DFT (PBEsol) predicts that the (100) facet of C38-type MnAlGe (film thickness 9.6 Å) has a vacuum work function of 4.6 eV.

DFT-LDA predicts that the (100) surface of CaAu2Al in Pnma (3.7 Å film) has a vacuum work function of 3.7 eV.

TASK gives the (11-20) facet of NaFeH3 in P6_3/mmc (film thickness 10.0 Å) (remark: doubtful) a vacuum work function of 2.6 eV.

DFT (PBEsol) predicts that the (010) facet of MnFe4Ni in Amm2 (film thickness 7.1 Å) has a vacuum work function of 4.1 eV.